Al₅Mn₂Sc (space group I4/mmm), (100) surface plane, film thickness 3.9 Å
functional: DFT (r2SCAN)
remark: doubtful
DOS near EF (about ±0.2 eV): 0.547 states/eV per atom

SnInSb (space group P3m1), (11-20) surface plane, film thickness 6.4 Å
functional: DFT (PBEsol)
DOS near EF (about ±0.2 eV): 0.358 states/eV per atom